DFT results

According to LDA, Sr2HfZrO6 in I4/m has an electron band mass of 0.64 m_0.
According to LDA, chalcopyrite zinc tin phosphide ((100)-plane biaxial strain: +2.4%) has an electron band mass of 0.06 m_0.
According to PBE+U, Li3As2SbO6 in C2/m, monoclinic has an electron band mass of 0.42 m_0.
According to LDA, ScIn2Al3N6 in P31m, trigonal has an electron band mass of 0.32 m_0.
At the PBEsol level, H2CdGeO4 in Pm shows an electron band mass of 0.25 m_0.
At the PW91 level, a two-dimensional structure of ordered W0.5Mo0.5Se2 (biaxial strain ε_∥ = -2%) shows an electron band mass of 0.66 m_0.
According to PW91, CaCdSSe in Pmm2, orthorhombic has an electron band mass of 0.23 m_0.
At the PBEsol level, cubic perovskite barium titanate shows an electron band mass of 0.57 m_0. Experiment gives BaTiO3 (P4mm) an electron mass of 6.5 m_e (n-type).
According to LDA, ordered GaTe0.25Se0.25S0.5 in P3m1, trigonal has an electron band mass of 0.11 m_0.
At the r²SCAN+D3(BJ)-ATM level, Sr2TiSnO6 in Pmm2, orthorhombic (under an applied pressure of 7.5 GPa) (remark: doubtful) shows an electron band mass of 0.76 m_0.
According to r2SCAN, ordered Ca0.5Sr0.5HfO3 in Pmm2, orthorhombic has an electron band mass of 0.66 m_0.
At the LDA level, tin(II) iodide in Pnma, orthorhombic (remark: doubtful) shows an electron band mass of 0.50 m_0.
At the LDA level, RbO4Cl in F-43m, cubic ((001)-plane biaxial strain: +2.4%) shows an electron band mass of 0.57 m_0.
According to PBE, LaScNb2O8 in I-4, tetragonal (-1.5% uniaxial strain parallel to [001]) (remark: doubtful) has an electron band mass of 2.18 m_0.
According to PBE, a two-dimensional structure of Bi2GaSbTe6 has an electron band mass of 0.14 m_0.
At the r2SCAN level, GaAl2N3 in Immm (+1.6% uniaxial strain along [100]) (remark: doubtful) shows an electron band mass of 0.39 m_0.
At the PBEsol level, a two-dimensional structure of antimony telluride (biaxial strain ε_∥ = +3%) shows an electron band mass of 0.09 m_0.
At the vdW-DF2 level, NaIO2H2 in Cmcm, orthorhombic (at the lattice parameters of NaIO2F2) (remark: doubtful) shows an electron band mass of 0.79 m_0.
At the LDA level, antifluorite sodium oxide (+4.5% shear, axes [001] and [110]) shows an electron band mass of 0.33 m_0.
According to PBEsol, gallium phosphate in C222_1, orthorhombic (uniaxially strained by +1.6% along [010], zero transverse strain) has an electron band mass of 0.54 m_0.
At the TPSS level, HfSn3S8 in C2/m, monoclinic shows an electron band mass of 0.47 m_0.
At the PBEsol level, SrCaTi2O6 in Cmcm (remark: doubtful: differences from other cells or methods may come from unequal k-meshes, smearings or other settings) shows an electron band mass of 0.67 m_0.
At the GFN1-xTB (tight binding) level, hexagonal boron nitride ((0001)-plane biaxial strain: -1.5%) shows an electron band mass of 0.71 m_0.
At the PBEsol level, ordered Mg0.375Cd0.125Zn0.5O in Pm, monoclinic (-2% uniaxial strain parallel to [001]) shows an electron band mass of 0.20 m_0.
According to r2SCAN, GaInO3 in P63/mmc has an electron band mass of 0.22 m_0.
At the r2SCAN level, Zn4InScO7 in P6_3/mmc, hexagonal shows an electron band mass of 0.25 m_0.
At the PW91 level, a sheet of Sb2STe2 shows an electron band mass of 0.16 m_0.
At the r2SCAN level, La2ScAlO6 in I4/m, tetragonal ((001)-plane biaxial strain: +1.6%) shows an electron band mass of 0.71 m_0.
At the TASK level, HgZnSe2 in P63mc shows an electron band mass of 0.08 m_0.
According to PBE, TiWO5 in I4mm, tetragonal (under an applied pressure of 8 GPa) (remark: doubtful) has an electron band mass of 0.38 m_0.
According to PBEsol, NaHZnSiO4 in P2_12_12_1, orthorhombic has an electron band mass of 0.44 m_0.
At the PBE level, ordered PbS0.25Se0.5Te0.25 in R3m, rhombohedral ((0001)-plane biaxial strain: -0.5%) shows an electron band mass of 0.14 m_0.